Within r²SCAN+rVV10, CsKS3 (space group #36) is found to have a hole mass (along c) of 3.5 m_e, a hole mass (along a) of 4.2 m_e and a hole mass (along b) of 15 m_e. Cs3Bi3NpSe8 (space group #166) was studied in r²SCAN+rVV10, where its hole mass (in the ab plane) equals 0.72 m_e and its hole mass (along c) equals 2.2 m_e.